Computed values

## 4H-SiC, nearest-neighbor $\mathrm{H_{i}}$–$\mathrm{P_{C}}$ pair, 4H polytype, charge +1, spin 1/2, on the hexagonal site of C, about Cs symmetry, nucleus: C with 4 Si at 1.85 to 1.89 Å, 3.69 Å from the atom with the most spin
r2SCAN on HSE06 geometries results
remark: this charge is never the stable one
net spin on the atom (in its Voronoi cell): 0.034 electrons

## diamond cubic Si in Fd$\bar{3}$m, nearest-neighbor $\mathrm{Zn_{Si}}$–$\mathrm{Ga_{Si}}$ pair, charge 0, spin 1/2, about Cs symmetry, nucleus: Ga with 3 Si at 2.36 to 2.38 Å, part of the defect, 4.12 Å from the atom with the most spin
DD-PBE0 on HSE06 geometries results
remark: probably depends on the cell's size
net spin on the atom (in its Voronoi cell): 0.013 electrons

## monoclinic HfO2 in P21/c, N on O's site next to interstitial H, charge -1, spin 1/2, on the O site with 3 Hf at a mean 2.08 Å, about C1 symmetry, nucleus: Hf with 7 O at 2.06 to 2.24 Å, 3.38 Å from the atom with the most spin
r2SCAN on HSE06 geometries results
remark: this charge is never the stable one
net spin on the atom (in its Voronoi cell): 0.037 electrons

## β-Si3N4 in P63/m, P on Si's site, charge 0, spin 1/2, about C1 symmetry, nucleus: Si with 4 N at 1.73 to 1.79 Å, 2.59 Å from the atom with the most spin
DD-PBE0 on HSE06 geometries results
remark: this charge is never the stable one
net spin on the atom (in its Voronoi cell): 0.112 electrons

## alpha-quartz SiO$_{2}$, point defect $\mathrm{N_{i}}$, charge 0, spin 1/2, about C1 symmetry, nucleus: Si with 4 O at 1.61 Å, 4.23 Å from the atom with the most spin
PBEsol on HSE06 geometries results
net spin on the atom (in its Voronoi cell): 0.000 electrons

## wurtzite AlN in P6$_{3}$mc, nearest-neighbor $\mathrm{V_{Al}}$–$\mathrm{O_{N}}$ pair, charge 0, spin 1, about Cs symmetry, nucleus: Al with 4 N at 1.87 to 1.89 Å, 1.87 Å from the atom with the most spin, mean of 2 alike, the lower in isotropic coupling's size of 2 such
r2SCAN on HSE06 geometries results
net spin on the atom (in its Voronoi cell): -0.003 electrons